DFT (r2SCAN) gives tetragonal Mg$_{2}$Pt$_{3}$Sc [P4/mmm] a C11 of 166 GPa, a C12 of 148 GPa, a C13 of 93.4 GPa, a C33 of 253 GPa, a C44 of 63.4 GPa and a C66 of 86.2 GPa.
r2SCAN+rVV10 predicts that tetragonal Ga$_{2}$Se$_{2}$Te [I4$_{1}$md] has a C11 of 63.5 GPa, a C12 of 14.1 GPa, a C13 of 12.9 GPa, a C33 of 48.4 GPa, a C44 of 21.6 GPa and a C66 of 13.4 GPa.
r2SCAN+rVV10 predicts that triclinic C$_{8}$H$_{7}$EuO$_{9}$S [P$\bar{1}$] has a C11 of 36.5 GPa, a C12 of 18.3 GPa, a C13 of 33.1 GPa, a C22 of 46.9 GPa, a C23 of 24.3 GPa and a C33 of 127 GPa.
DFT (r2SCAN) gives orthorhombic Cu$_{2}$La$_{3}$Si$_{4}$Zn$_{2}$ [Immm] a C11 of 184 GPa, a C12 of 44.5 GPa, a C13 of 58.2 GPa, a C22 of 142 GPa, a C23 of 62.7 GPa and a C33 of 166 GPa.
DFT (r2SCAN) predicts that tetragonal Ba$_{3}$Ga$_{2}$O$_{6}$ [I4/mmm] has a C11 of 157 GPa, a C12 of 118 GPa, a C13 of 59.4 GPa, a C33 of 182 GPa, a C44 of 45.7 GPa and a C66 of 104 GPa.
r2SCAN+rVV10 predicts that tetragonal BiMg$_{2}$Sn [P4/mmm] has a C11 of 62.5 GPa, a C12 of 58.9 GPa, a C13 of 33.9 GPa, a C33 of 75.1 GPa, a C44 of 11.3 GPa and a C66 of 8.7 GPa.
DFT (r2SCAN) predicts that Ba(XeF2)5(AsF6)2 [Fmmm] has a C44 of 7.2 GPa, a C55 of 8.3 GPa and a C66 of 2.7 GPa.
r2SCAN+U gives tetragonal CrO$_{4}$Tb [I4$_{1}$22] a C11 of 239 GPa, a C12 of 60.4 GPa, a C13 of 91.8 GPa, a C33 of 326 GPa, a C44 of 50.3 GPa and a C66 of 15.9 GPa.
DFT (r2SCAN) gives RbCr5Se8 [C2/m] a C44 of 32.3 GPa, a C55 of 26.1 GPa, a C66 of 34.2 GPa, a C15 of 3.9 GPa, a C25 of 5.8 GPa and a C35 of 12.0 GPa.
DFT (r2SCAN) predicts that tetragonal Ga$_{4}$LaNb$_{2}$ [I4/mmm] has a C11 of 201 GPa, a C12 of 85.4 GPa, a C13 of 67.8 GPa, a C33 of 200 GPa, a C44 of 35.4 GPa and a C66 of 102 GPa.
DFT (r2SCAN) gives orthorhombic AlNO$_{2}$Zn$_{2}$ [Cmc2$_{1}$] a C44 of 60.0 GPa, a C55 of 53.3 GPa and a C66 of 58.3 GPa.
DFT (r2SCAN) gives tetragonal HfIn$_{2}$Ni$_{2}$Pd$_{2}$Zr [P$\bar{4}$m2] a C11 of 229 GPa, a C12 of 99.9 GPa, a C13 of 138 GPa, a C33 of 187 GPa, a C44 of 65.2 GPa and a C66 of 27.3 GPa.